orthorhombic HfZrTi<sub>6</sub>O<sub>16</sub> (Pmmm, #47) | GFN1-xTB (tight binding) (remark: doubtful: the cell and its end members may not have kept one structure) | mixing energy relative to HfTi<sub>3</sub>O<sub>8</sub> and ZrTi<sub>3</sub>O<sub>8</sub> in the Immm structure -4.460 meV per atom